Computed values

ZrSSe, sheet by LDA (remark: doubtful) → E$_{vac}$ − E$_{VBM}$ 5.98 eV
BiSbSe$_3$, sheet by PBE (remark: doubtful) → E$_{vac}$ − E$_{VBM}$ 5.74 eV
As$_4$Se$_4$BrClI$_2$, sheet, uniaxial strain of +2.25% parallel to the shortest primitive vector, no Poisson relaxation by PBE → E$_{vac}$ − E$_{VBM}$ 5.37 eV
ZnSnBr$_6$, sheet, ε$_{biax}$ = +1% in plane by PBEsol → E$_{vac}$ − E$_{VBM}$ 7.13 eV
SnSe$_2$, sheet by r2SCAN → E$_{vac}$ − E$_{VBM}$ 6.39 eV
ordered W$_{0.5}$Mo$_{0.5}$S$_2$, sheet by HSE06@PBE → E$_{vac}$ − E$_{VBM}$ 6.02 eV
Hf$_3$SnS$_8$, sheet by r2SCAN → E$_{vac}$ − E$_{VBM}$ 6.79 eV
GaTe, sheet by PBEsol → E$_{vac}$ − E$_{VBM}$ 5.36 eV
GeSb2Se4, sheet by rev-vdW-DF2 (remark: doubtful) → E$_{vac}$ − E$_{VBM}$ 5.81 eV
SnGeO2, sheet, +2.4% uniaxial strain along a shortest lattice vector by HSEsol → E$_{vac}$ − E$_{VBM}$ 6.11 eV
Mo2SSe3, sheet, +3.2% uniaxial strain along a shortest lattice vector, other dimensions held by r2SCAN (remark: doubtful) → E$_{vac}$ − E$_{VBM}$ 5.55 eV
Mn$_2$AsPS$_6$, sheet, ε$_{biax}$ = +6% in plane by LDA (remark: doubtful) → E$_{vac}$ − E$_{VBM}$ 5.91 eV
MnBi2Te4, sheet, +2% biaxial strain in its plane by PBE → E$_{vac}$ − E$_{VBM}$ 4.96 eV
MoSTe, sheet by PBEsol+SOC (remark: doubtful) → E$_{vac}$ − E$_{VBM}$ 5.92 eV
Ge2SbAlS5, atomically thin sheet, biaxially strained in plane by +1.6% by PBE (remark: doubtful) → E$_{vac}$ − E$_{VBM}$ 5.06 eV
MoSSe, sheet by PBEsol → E$_{vac}$ − E$_{VBM}$ 5.59 eV